According to r²SCAN+rVV10, CsRb2AsCl6 [P21/c, monoclinic] has a Rb quadrupolar coupling constant C_Q (absolute value) of 10.3 MHz, a max. NQR freq. (Rb) of 5.36 MHz, an arsenic electric field gradient (V_zz) of -1.25 ×10²¹ V/m², a (V_xx − V_yy)/V_zz at the As site of 0.62, an As quadrupolar coupling constant C_Q (absolute value) of 9.38 MHz and a max. NQR freq. (As) of 4.99 MHz. According to DFT (r2SCAN), SrAg3Cd2 [P6/mmm] has a spectral reflectance R(λ) at 450 nm of 64 %, a spectral reflectance R(λ) at 550 nm of 75 %, a spectral reflectance R(λ) at 633 nm of 80 % and a spectral reflectance R(λ) at 650 nm of 81 %.